* cadmium telluride, substitutional Sn on the Te site (Sn_Te): HSE06 nearest-neighbour Sn–Cd distance, charge state -1 2.69 Å, Sn off-site displacement, q = -1 0.10 Å, nearest-neighbour Sn–Cd distance, charge state -2 2.66 Å, Sn off-site displacement, q = -2 0.10 Å